Simulation summary

reaction Rh(MeCp)(chd)(g) + 12 O2(g) → Rh(s) + 12 CO2(g) + 15/2 H2(g), chd: 1,3-cyclohexadiene by ωB97M-V with measured sublimation enthalpies (remark: this method missed its lab check) => 298 K reaction enthalpy -50.11 eV